compound  case  method  remark  result
gaseous SiMe3(CH2Ph)  name: (benzyl)trimethylsilane  binary-encounter-Bethe (BEB) theory on Hartree-Fock orbitals with an ωB97M-V threshold  not checked against measurements  maximum total electron-impact ionization cross section 26.9 Å²; peak position of the electron-impact ionization cross section 72 eV
gaseous Ir(OH)2  name: dihydroxoiridium  binary-encounter-Bethe (BEB) theory on Hartree-Fock orbitals with an ωB97M-V threshold  not checked against measurements; Hartree-Fock's electronic state may differ from DFT's; a ground state's spin is unsure; spin-contaminated  maximum total electron-impact ionization cross section 8.90 Å²; peak position of the electron-impact ionization cross section 86 eV
gaseous Ti(NEt2)  name: (diethylamido)titanium  binary-encounter-Bethe (BEB) theory on Hartree-Fock orbitals with an ωB97M-V threshold  not checked against measurements; its ionization threshold is unsure; Hartree-Fock's electronic state may differ from DFT's; a ground state's spin is unsure  maximum total electron-impact ionization cross section 17.6 Å²; peak position of the electron-impact ionization cross section 70 eV
gaseous ScCl2(OEt)  name: dichloro(ethoxo)scandium  binary-encounter-Bethe (BEB) theory on Hartree-Fock orbitals with an ωB97M-V threshold  not checked against measurements; Hartree-Fock's electronic state may differ from DFT's  maximum total electron-impact ionization cross section 15.9 Å²; peak position of the electron-impact ionization cross section 76 eV
gaseous IrI(CO)2  name: dicarbonyliodoiridium  binary-encounter-Bethe (BEB) theory on Hartree-Fock orbitals with an ωB97M-V threshold  not checked against measurements; Hartree-Fock's electronic state may differ from DFT's  maximum total electron-impact ionization cross section 14.8 Å²; peak position of the electron-impact ionization cross section 76 eV
gaseous ReI4  name: rhenium tetraiodide  binary-encounter-Bethe (BEB) theory on Hartree-Fock orbitals with an ωB97M-V threshold  not checked against measurements; its ionization threshold is unsure; Hartree-Fock's electronic state may differ from DFT's  maximum total electron-impact ionization cross section 24.3 Å²; peak position of the electron-impact ionization cross section 56 eV
gaseous Sb(OEt)2  name: diethoxoantimony  binary-encounter-Bethe (BEB) theory on Hartree-Fock orbitals with an ωB97M-V threshold  not checked against measurements  maximum total electron-impact ionization cross section 17.5 Å²; peak position of the electron-impact ionization cross section 77 eV
gaseous SnMe(OMe)2  name: dimethoxo(methyl)tin  binary-encounter-Bethe (BEB) theory on Hartree-Fock orbitals with an ωB97M-V threshold  not checked against measurements  maximum total electron-impact ionization cross section 15.1 Å²; peak position of the electron-impact ionization cross section 78 eV
gaseous SbCl2(OEt)  name: dichloro(ethoxo)antimony  binary-encounter-Bethe (BEB) theory on Hartree-Fock orbitals with an ωB97M-V threshold  not checked against measurements  maximum total electron-impact ionization cross section 16.3 Å²; peak position of the electron-impact ionization cross section 74 eV
gaseous W(CF3)F5  name: pentafluoro(trifluoromethyl)tungsten  binary-encounter-Bethe (BEB) theory on Hartree-Fock orbitals with an ωB97M-V threshold  not checked against measurements; its ionization threshold is unsure; Hartree-Fock's electronic state may differ from DFT's  maximum total electron-impact ionization cross section 11.7 Å²; peak position of the electron-impact ionization cross section 128 eV
gaseous HfCl3(NH2)  name: amidotrichlorohafnium  binary-encounter-Bethe (BEB) theory on Hartree-Fock orbitals with an ωB97M-V threshold  not checked against measurements; Hartree-Fock's electronic state may differ from DFT's  maximum total electron-impact ionization cross section 15.0 Å²; peak position of the electron-impact ionization cross section 74 eV
gaseous InEt  name: ethylindium  binary-encounter-Bethe (BEB) theory on Hartree-Fock orbitals with an ωB97M-V threshold  not checked against measurements  maximum total electron-impact ionization cross section 10.6 Å²; peak position of the electron-impact ionization cross section 68 eV
gaseous CHCl3  name: trichloromethane  binary-encounter-Bethe (BEB) theory on Hartree-Fock orbitals with an ωB97M-V threshold  -  maximum total electron-impact ionization cross section 11.1 Å²
gaseous SiMe2I  name: iododimethylsilicon  binary-encounter-Bethe (BEB) theory on Hartree-Fock orbitals with an ωB97M-V threshold  not checked against measurements  maximum total electron-impact ionization cross section 14.5 Å²; peak position of the electron-impact ionization cross section 61 eV
gaseous GeN  name: germanium mononitride  binary-encounter-Bethe (BEB) theory on Hartree-Fock orbitals with an ωB97M-V threshold  -  maximum total electron-impact ionization cross section 4.96 Å²
gaseous Si(OH)(OMe)2  name: hydroxodimethoxosilicon  binary-encounter-Bethe (BEB) theory on Hartree-Fock orbitals with an ωB97M-V threshold  not checked against measurements  maximum total electron-impact ionization cross section 12.7 Å²; peak position of the electron-impact ionization cross section 85 eV
gaseous Ga(EtCp)Me2  name: (ethylcyclopentadienyl)dimethylgallium  binary-encounter-Bethe (BEB) theory on Hartree-Fock orbitals with an ωB97M-V threshold  not checked against measurements  maximum total electron-impact ionization cross section 25.0 Å²; peak position of the electron-impact ionization cross section 74 eV
gaseous MnMe(CO)4  name: tetracarbonyl(methyl)manganese  binary-encounter-Bethe (BEB) theory on Hartree-Fock orbitals with an ωB97M-V threshold  not checked against measurements; Hartree-Fock's electronic state may differ from DFT's  maximum total electron-impact ionization cross section 16.2 Å²; peak position of the electron-impact ionization cross section 96 eV
gaseous PCl2  name: phosphorus dichloride  binary-encounter-Bethe (BEB) theory on Hartree-Fock orbitals with an ωB97M-V threshold  not checked against measurements  maximum total electron-impact ionization cross section 9.44 Å²; peak position of the electron-impact ionization cross section 67 eV
gaseous Sn(NEtMe)2  name: bis(ethylmethylamido)tin  binary-encounter-Bethe (BEB) theory on Hartree-Fock orbitals with an ωB97M-V threshold  not checked against measurements  maximum total electron-impact ionization cross section 25.0 Å²; peak position of the electron-impact ionization cross section 72 eV
gaseous NiCl2(py)  name: dichloro(pyridine)nickel  binary-encounter-Bethe (BEB) theory on Hartree-Fock orbitals with an ωB97M-V threshold  not checked against measurements; Hartree-Fock's electronic state may differ from DFT's  maximum total electron-impact ionization cross section 19.9 Å²; peak position of the electron-impact ionization cross section 78 eV
gaseous CuCl(PF3)  name: chloro(trifluorophosphine)copper  binary-encounter-Bethe (BEB) theory on Hartree-Fock orbitals with an ωB97M-V threshold  not checked against measurements; Hartree-Fock's electronic state may differ from DFT's  maximum total electron-impact ionization cross section 10.8 Å²; peak position of the electron-impact ionization cross section 102 eV
gaseous SiFCl2I  name: dichlorofluoroiodosilane  binary-encounter-Bethe (BEB) theory on Hartree-Fock orbitals with an ωB97M-V threshold  not checked against measurements  maximum total electron-impact ionization cross section 13.8 Å²; peak position of the electron-impact ionization cross section 70 eV
gaseous Br2  name: bromine  binary-encounter-Bethe (BEB) theory on Hartree-Fock orbitals with an ωB97M-V threshold  not checked against measurements  maximum total electron-impact ionization cross section 8.06 Å²; peak position of the electron-impact ionization cross section 62 eV
gaseous Sn(tBu)(NMe2)2  name: (tert-butyl)bis(dimethylamido)tin  binary-encounter-Bethe (BEB) theory on Hartree-Fock orbitals with an ωB97M-V threshold  not checked against measurements  maximum total electron-impact ionization cross section 30.2 Å²; peak position of the electron-impact ionization cross section 73 eV
gaseous MgClBr  name: bromochloromagnesium  binary-encounter-Bethe (BEB) theory on Hartree-Fock orbitals with an ωB97M-V threshold  not checked against measurements  maximum total electron-impact ionization cross section 9.90 Å²; peak position of the electron-impact ionization cross section 60 eV
gaseous CoF2(NH2)  name: amidodifluorocobalt  binary-encounter-Bethe (BEB) theory on Hartree-Fock orbitals with an ωB97M-V threshold  not checked against measurements; Hartree-Fock's electronic state may differ from DFT's  maximum total electron-impact ionization cross section 6.80 Å²; peak position of the electron-impact ionization cross section 109 eV
gaseous OAc  name: the neutral radical of the acetato ligand  binary-encounter-Bethe (BEB) theory on Hartree-Fock orbitals with an ωB97M-V threshold  -  maximum total electron-impact ionization cross section 6.52 Å²
gaseous AsH(iPr)  name: hydrido(isopropyl)arsenic  binary-encounter-Bethe (BEB) theory on Hartree-Fock orbitals with an ωB97M-V threshold  not checked against measurements  maximum total electron-impact ionization cross section 12.5 Å²; peak position of the electron-impact ionization cross section 67 eV
gaseous SiF4(NHMe2)  name: (dimethylamine)tetrafluorosilicon  binary-encounter-Bethe (BEB) theory on Hartree-Fock orbitals with an ωB97M-V threshold  not checked against measurements  maximum total electron-impact ionization cross section 12.7 Å²; peak position of the electron-impact ionization cross section 102 eV
gaseous ZnEt(OSiH3)  name: ethyl(siloxo)zinc  binary-encounter-Bethe (BEB) theory on Hartree-Fock orbitals with an ωB97M-V threshold  not checked against measurements  maximum total electron-impact ionization cross section 13.2 Å²; peak position of the electron-impact ionization cross section 79 eV
gaseous Al(SH)3  name: tris(sulfanyl)aluminium  binary-encounter-Bethe (BEB) theory on Hartree-Fock orbitals with an ωB97M-V threshold  not checked against measurements  maximum total electron-impact ionization cross section 14.5 Å²; peak position of the electron-impact ionization cross section 60 eV